Calculated properties

SiO₂(101) (α-cristobalite, single SiOH: 4.9 nm⁻²), C atom (in C8H19MoN2S; bonded to N and 3 C; one of 2 alike) of the adsorbed product of the step O-Mo(NtBu)2(NMe2)* + H2S → O-Mo(NtBu)2(SH)* + HNMe2 (earlier: Mo(NtBu)2(NMe2)2 binds at O-H and loses NMe2 as HNMe2), surface concentration Γ = 0.61 nm⁻² by HSE06 ΔSCF on r²SCAN+rVV10 geometries (remark: not checked against measurements; the product may have lower forms) => core-level C 1s binding-energy shift (relative to C bonded to N and 3 C in gaseous Mo(NtBu)2(NMe2)2) 0.32 eV
hydroxylated monoclinic HfO2(-111), with 2.3 terminal OH and 2.3 bridging OH per nm², C atom (in a molecule with no bond to the surface; bonded to H, 2 C and Ru; one of 8 alike) of intact adsorbed Ru(EtCp)2, coverage 0.76 per nm² by PBEsol ΔSCF on r²SCAN+rVV10 geometries (remark: not checked against measurements) => core-level C 1s binding-energy shift (relative to C bonded to H, 2 C and Ru in gaseous Ru(EtCp)2, a mean over 8 such atoms) -0.33 eV
hydroxylated α-Al₂O₃ (0001) facet with bridge-bonded OH at a surface concentration of 15.3/nm², C atom (in C10H14IrO4; bonded to 3 H and C; C-C 1.52 Å; one of 2 alike) of the adsorbed product of the step O-H* + Ir(acac)3 → O-Ir(acac)2* + Hacac, surface concentration Γ = 0.73 nm⁻² by r²SCAN ΔSCF on r²SCAN+rVV10 geometries (remark: not checked against measurements; the product may have lower forms) => core-level C 1s binding-energy shift (relative to C bonded to 3 H and C in gaseous Ir(acac)3) -1.34 eV, initial-state part of the C 1s shift (relative to C bonded to 3 H and C in gaseous Ir(acac)3) -0.72 eV, final-state (screening) part of the C 1s shift (relative to C bonded to 3 H and C in gaseous Ir(acac)3) -0.62 eV
bare monoclinic ZrO2(-111), C atom (bonded to H, 2 C and Ru; one of 7 alike) of intact adsorbed Ru(EtCp)2, coverage 0.75 per nm² by HSE06 ΔSCF on r²SCAN+rVV10 geometries (remark: not checked against measurements) => core-level C 1s binding-energy shift (relative to C bonded to H, 2 C and Ru in gaseous Ru(EtCp)2, a mean over 7 such atoms) 0.18 eV